Computed values

According to ωB97M-V/SMD//B3LYP-D4, HF$_{2}$⁻-induced rupture of the Si–O linkage of Si(OH)$_{3}$-OH in aqueous medium (1 further explicit water, etchant at 1 mol/L, associative path) (remark: this method missed its lab check; with so few waters the separated reactants lie too high, so the etchant seems too reactive) has a gas-phase electronic part of the Gibbs energy barrier at 25 °C of -104.1 kJ/mol, a continuum solvation part of the Gibbs energy barrier at 25 °C of 84.5 kJ/mol, a zero-point part of the Gibbs energy barrier at 25 °C of 9.9 kJ/mol, a thermal enthalpy part of the Gibbs energy barrier at 25 °C of 0.9 kJ/mol and an entropic (-TΔS) part of the Gibbs energy barrier at 25 °C of 44.6 kJ/mol.

At the scalar-relativistic LDA level, a single gas-phase pair of neutral Ta and Bi atoms (spin treatment: unrestricted, state: lowest found) (remark: unlike r2SCAN's) shows a net number of unpaired spins (2 Å apart) of 0.00, a net number of unpaired spins (2.2 Å apart) of 0.00 and a net number of unpaired spins (2.4 Å apart) of 0.00.

At the HSE06 (partly with r2SCAN force constants) + T-matrix and Boltzmann transport level, the As$_{\mathrm{Al}}$ defect in zinc blende aluminum phosphide (+2 charge state, 1 × 10²⁰ defects per cm³, at 300 K within the relaxation time approximation, excluding scattering by free carriers) (remark: the same calculation in r2SCAN missed its lab check on dopants that give free carriers; the defect's scattering is probably a little low) shows a phonon frequency (below which 50% of the heat is carried) of 2.4 THz and a phonon mean free path (below which 50% of the heat is carried) of 250 nm.

According to transition-state theory with Eckart tunneling on r2SCAN-D4//ωB97X-D3(BJ), the gas-phase reaction HfI4 + B(OH)(OSiH3)2 → Hf(OB(OSiH3)2)I3 + HI (second reactant: a molecular model of boron's hydroxyl; surface modeled: silica) (remark: not checked against measurements; another of the model's groups binds in the highest saddle, which may lie too low) has a log10 of the rate constant in cm³ molecule⁻¹ s⁻¹ (100 °C, high-pressure limit) of -16.8, a log10 of the rate constant in cm³ molecule⁻¹ s⁻¹ (200 °C, high-pressure limit) of -16.6, a log10 of the rate constant in cm³ molecule⁻¹ s⁻¹ (300 °C, high-pressure limit) of -16.4 and a log10 of the rate constant in cm³ molecule⁻¹ s⁻¹ (400 °C, high-pressure limit) of -16.2.

According to transition-state theory on ωB97M-V//r2SCAN+rVV10, the reaction O-H* + SiHCl3 → O-SiCl3* + H2 on methylated a-SiO$_{2}$ representing SiOCH, with surface densities of 2.8 nm⁻² for Si-CH$_{3}$ and 1.4 nm⁻² for OH (A = 1.45 nm², P = 10 Pa) (remark: r2SCAN+rVV10 missed its lab check on sticking probabilities; one patch of a glass that a learned potential made; the slab may have a lower form; with estimated vibrations) has a log10 of the rate constant of the reaction from the adsorbed state in s⁻¹ (250 °C) of -4.4.

At the RPBE at r2SCAN's lattice level, the Mg$_{\mathrm{Si}}$ defect in Si (silicon) (tetrahedral T$_{d}$ center with net charge -2) shows a mean distance from Mg to 4 Si neighbours (for the defect's Mg, 64-site cell, one k-point) of 2.484 Å.

At the ωB97M-V without VV10//ωB97X-D3(BJ) level, gaseous GaFI2 (name: fluorodiiodogallium) shows a dipole moment of 1.66 D.

At the PBEsol on HSE06 geometries level, the model's 20 O atoms bonded to one Al, one Hf and one Zr in the orthorhombic Hf0.5Zr0.5O2 in a stack of orthorhombic-phase (100) Hf$_{0.5}$Zr$_{0.5}$O$_{2}$ on top of a-Al$_{2}$O$_{3}$ (remark: atoms' shifts narrowly missed their lab check; one small model of the interface; the alloy is an ordered stand-in) shows a mean initial-state O 1s binding-energy shift (relative to the mean line inside the orthorhombic Hf0.5Zr0.5O2) of -0.27 eV, a lowest initial-state O 1s binding-energy shift (relative to the mean line inside the orthorhombic Hf0.5Zr0.5O2) of -0.62 eV and a highest initial-state O 1s binding-energy shift (relative to the mean line inside the orthorhombic Hf0.5Zr0.5O2) of 0.21 eV.

According to PBEsol ΔSCF on r2SCAN+rVV10 geometries, a Cl atom (in AlCl2; bonded to Al, and to Ru of the surface) of reacted AlCl3 (split into AlCl2 (on Ru) and Cl (on Ru)) on pristine Ru(0001) (θ = 0.99 nm⁻²) (remark: not checked against measurements; other products may be lower) has a core-level Cl 2p3/2 binding-energy shift (relative to Cl bonded to Al in gaseous AlCl3, after adding the adsorbate-free surface's work function) of -2.70 eV.

At the r²SCAN level, an O atom (bonded to 1 In, 1 Ga and 2 Zn; 3.69 Å from the defect) at interstitial H (charge +1; as a hydroxyl; nearest metals Ga at 2.5 Å, Zn at 2.6 Å, In at 2.7 Å, Zn at 2.8 Å and In at 3.0 Å) in non-crystalline In–Ga–Zn oxide with [In]:[Ga]:[Zn] = 2:1:1 (remark: not checked against measurements; a learned potential made the glass; includes a lasting rearrangement of the glass; without the cell's charged background, about 0.2 eV higher per unit of positive charge; with the core hole its sign may differ) shows an initial-state O 1s binding-energy shift (relative to its element's mean in the defect-free film) of 0.19 eV and an initial-state O 1s binding-energy shift (relative to the same atom without the defect) of -0.03 eV.

At the TASK on r2SCAN geometries level, hexagonal ZnO (P63mc) with Mo substituting for 6.25% of the Zn atoms (2.6×10²¹ cm⁻³) (neutral dopants in a periodic supercell, undoped r2SCAN lattice parameters, without SOC) (remark: not checked against measurements; dopant states pin the Fermi level, so the carrier count is an estimate) shows a magnetic moment per dopant of 3.34 μB, a magnetic moment on Mo of 2.66 μB and a magnetic moment on Mo's neighbors of 0.07 μB.

At the r2SCAN+rVV10 level, benzene adsorbed on bare θ-TaN(0001), ending in Ta (coverage 1.12 per nm², intact) (remark: the surface is metastable, as it has a lower form) shows a shortest bond from adsorbate C to surface Ta of 2.36 Å and a largest change in C-C bond length on adsorption of 0.153 Å.

According to HSE06 on r2SCAN+rVV10 geometries, an isolated TiO$_{2}$(001) slab of 4 cation planes built from the α-PbO$_{2}$-like Pbcn phase (Miller indices referred to a 4.5 × 5.5 × 4.9 Å cell, clean surface) (remark: not checked against measurements; these methods wrongly put other TiO2 phases below rutile) has an energy relative to the bulk rutile (P42/mnm) phase of 433.6 meV per cation and an energy of the crystal that it was cut from relative to the bulk rutile (P42/mnm) phase of -6.7 meV per cation.

According to PBEsol on r2SCAN+rVV10 geometries, a free-standing ZrO$_{2}$ slab (parent phase: cubic Fm-3m, orientation: (100), cation layers: 5) (unpassivated, symmetry enforced) (remark: not checked against measurements) has an energy of the crystal that it was cut from relative to the bulk monoclinic (P21/c) phase of 143.3 meV per cation.

At the RPBE + a wind-force scattering model level, the hop of a host Al atom into an adjacent Al vacancy in HfAl [No. 63] (3.25 Å hop along (1, 0, 0) in fractional coordinates) (remark: the same calculation in r2SCAN missed its lab check; its sign is often wrong in transition metals) shows an electron-wind coefficient K, the wind's effective charge times the resistivity (negative if pushed along the electron flow) (current along the jump) of 120 μΩ cm.

At the r2SCAN + SOC + Boltzmann transport with a constant relaxation time level, LaNiSn$_{2}$ [No. 63] (r2SCAN-relaxed structure, a < c < b) (remark: the same calculation in r2SCAN missed its lab check on Hall coefficients for a constant mean free path) shows an ordinary weak-field Hall coefficient at 295 K (negative if electron-like) (field along a) of 8.06 ×10⁻¹⁰ m³/C, an ordinary weak-field Hall coefficient at 295 K (negative if electron-like) (field along b) of 0.659 ×10⁻¹⁰ m³/C, an ordinary weak-field Hall coefficient at 295 K (negative if electron-like) (field along c) of 2.09 ×10⁻¹⁰ m³/C and an ordinary weak-field Hall coefficient at 295 K (negative if electron-like) (averaged over directions) of 3.60 ×10⁻¹⁰ m³/C.

According to ωB97M-V//ωB97X-D3(BJ), the ZnF⁺ + OH + 2e⁻ channel in electron ionization of gas-phase ZnF(OH) (remark: not checked against measurements) has a thermochemical threshold energy at 0 K of 13.50 eV.

According to r2SCAN+rVV10 on r2SCAN geometries, the recoil ejection of O from the surface of initially bare W(110), then modified (added O: 7.1 per nm²) (kick along the outward normal to the O atom, which has 3 O-W bonds to the surface and is outermost, 0.85 nm² cell at 0 K) (remark: the same calculation in r2SCAN missed its lab check on differences between elements' cohesive energies) has a frozen-atom removal energy (to take neutral O far away with every atom frozen) of 7.47 eV.

At the r²SCAN level, polar orthorhombic (Pca21) ZrO2 with Mg on 6.25% of the cation sites and compensating vacancies on 3.12% of the O sites (stress-free, one quasi-random Zr30Mg2O62 cell, uniform polarization reversal with the polar and spacer layers swapping roles) (remark: the same calculation in r2SCAN+rVV10 missed its lab check; real films switch at far lower fields) shows an intrinsic coercive field from the path's steepest slope (forward) of 5.9 MV/cm and an intrinsic coercive field from the path's steepest slope (backward) of 2.5 MV/cm.

According to ωB97M-V//ωB97X-D3(BJ), the gas-phase reaction Hf(CH3)2Cp2 + Si(NH2)4 → Hf(NHSi(NH2)3)(CH3)2Cp + CpH (second reactant: a molecular model of an amino group; surface modeled: silicon nitride) (remark: another of the model's groups binds in the highest saddle, which may lie too low) has a Eckart tunneling factor at the highest transition state (100 °C) of 5.9, a Eckart tunneling factor at the highest transition state (200 °C) of 2.8, a Eckart tunneling factor at the highest transition state (300 °C) of 1.9 and a Eckart tunneling factor at the highest transition state (400 °C) of 1.6.

According to r2SCAN+rVV10//rev-vdW-DF2, SiH3Cl adsorbed on Si-terminated TaSi2(10-12) (remark: the same calculation in rev-vdW-DF2 missed its lab check) has an adsorption energy (negative if bound) of -1.03 eV and a formation energy (against SiH4(g), HCl(g) and H2(g)) of -1.82 eV.

According to HSE, the Mn$_{\mathrm{i}}$ defect in Ge (germanium) (using elemental reference phases for the atomic chemical potentials) (remark: an unsure finite-size correction; a lower state may be missing; a hybrid suits this metal reservoir poorly; not checked against measurements) has a formation energy with Fermi level in mid gap of 1.61 eV, a most stable charge with Fermi level in mid gap of 2 e, a formation energy with Fermi level at valence band top (charge +2) of 0.85 eV and a formation energy with Fermi level at valence band top (charge +1) of 1.32 eV.

At the GGA-PBEsol level, Cl on O's site in a stack of monoclinic HfO$_{2}$(001) between TaN(001) electrodes (2.2 Å from the outermost electrode layer at interface 1, site with 2 Hf + 1 Ta nearest neighbours, areal density 7.5×10¹³ cm⁻²) (remark: one site in one model; not checked against measurements) shows a formation energy at the electrode's Fermi level (against Cl2 molecules and O2 molecules) of 4.26 eV.

According to DD-PBE0, fluorine substituting for oxygen in amorphous InGaZnO$_{4}$ with a low density of 5.24 g/cm³ (averaged over sites) (remark: a learned potential made the glass; not checked against measurements) has a reaction energy of filling the O vacancy (negative if favourable) (from ½F2, charge 0 when empty and +1 when filled, Fermi level at the conduction band minimum) of -3.81 eV and a reaction energy of filling the O vacancy (negative if favourable) (from ½F2, charge +2 when empty and +1 when filled, Fermi level at the conduction band minimum) of -5.24 eV.

According to HSE, vacancy-assisted diffusion of substitutional C on O sites in sapphire (alumina) (path: the lowest for long-range travel, charge -2) (remark: a rival form or path lies close; not checked against measurements) has a lowest principal value of the saddle's elastic dipole less the ground state's orientation average (positive if it expands the crystal) of 1.0 eV, a middle principal value of the saddle's elastic dipole less the ground state's orientation average (positive if it expands the crystal) of 7.3 eV and a highest principal value of the saddle's elastic dipole less the ground state's orientation average (positive if it expands the crystal) of 8.5 eV.

According to r2SCAN+rVV10//rev-vdW-DF2, Si(ads) on Mo(110) (remark: the same calculation in rev-vdW-DF2 missed its lab check) has a formation energy (against SiH4(g) and H2(g)) of -1.19 eV.

According to scalar-relativistic ωB97M-V, a single gas-phase pair of neutral Be and Si atoms (lowest electronic state found, relative to the separated-atom limit) (remark: not checked against measurements) has an interaction energy (0.05 Å apart) of 11512.6 eV, an interaction energy (0.07 Å apart) of 7364.5 eV, an interaction energy (0.1 Å apart) of 4395.7 eV, an interaction energy (0.125 Å apart) of 3091.8 eV, an interaction energy (0.15 Å apart) of 2280.8 eV and an interaction energy (0.2 Å apart) of 1381.3 eV.

At the rev-vdW-DF2 level, splitting of Hf(HBr)(NH)Br$_{2}$* into Hf(NH)Br$_{2}$* + HBr* on the mixed hafnium/nitrogen-terminated HfN(100) surface (remark: freeing the products takes more than this barrier; a reactant or product has no intact minimum; further bonds break past the saddle) shows a Hf-Br distance in the transition state (breaking bond) of 3.84 Å, a magnitude of the transition state's imaginary frequency (rigid slab) of 36 cm-1, a net Bader charge on the adsorbate in the transition state of -0.69 e and a zero-point correction to the forward barrier of 0.02 eV.

At the transition-state theory on rev-vdW-DF2//r2SCAN+rVV10 level, the reaction [C4H9S]* + Hf(NMe2)4 → NMe2* + [C4H9S]Hf(NMe2)3 (Hf(NMe2)4 = tetrakis(dimethylamido)hafnium) at a full inhibitor layer of butanethiol (bound by BuSH + OH* → C4H9S* + H2O; 5.7 per nm²), less one molecule per cell, on native cobalt oxide, modelled as wurtzite CoO(0001) with 5.7 bridging OH/nm² (A = 1.40 nm², P = 10 Pa) (remark: not checked against measurements; from a constrained structure, not a true saddle; this method nearly closes the oxide's gap; with estimated vibrations) shows a log10 of the rate constant of the reaction from the adsorbed state in s⁻¹ (250 °C) of -38.1.

At the PBE0-D3(BJ)//ωB97X-D3(BJ) level, the gas-phase dissociation TeH(OMe) → TeH + OCH3 (remark: not checked against measurements) shows a bond dissociation energy at 0 K of 1.86 eV.

At the LAK on r2SCAN geometries level, Bi-doped 3C-SiC (F-43m) with 6.25% of the C sites substituted (3.0×10²¹ cm⁻³) (neutral dopants in a periodic supercell, undoped r2SCAN lattice parameters, without SOC) (remark: not checked against measurements) shows a shift on doping of the lowest level into which the conduction band edge splits of -1.563 eV, a spectral weight of the lowest level into which the conduction band edge splits of 30 %, a shift on doping of the second-lowest level into which the conduction band edge splits of 0.215 eV and a spectral weight of the second-lowest level into which the conduction band edge splits of 63 %.

According to transition-state theory with Eckart tunneling on PBE0-D3(BJ)//ωB97X-D3(BJ), the gas-phase insertion WH2Cp2 + SiH2 → WH(SiH3)Cp2 (remark: the same calculation in ωB97M-V missed its lab check on rates; in ωB97M-V at 300 °C it's limited by collisions, so only an upper bound; overstated, as the saddle lies below the reactants; may be far slower at low pressure) has a log10 of the rate constant in cm³ molecule⁻¹ s⁻¹ (100 °C, high-pressure limit) of -9.4, a log10 of the rate constant in cm³ molecule⁻¹ s⁻¹ (200 °C, high-pressure limit) of -9.3, a log10 of the rate constant in cm³ molecule⁻¹ s⁻¹ (300 °C, high-pressure limit) of -9.3 and a log10 of the rate constant in cm³ molecule⁻¹ s⁻¹ (400 °C, high-pressure limit) of -9.2.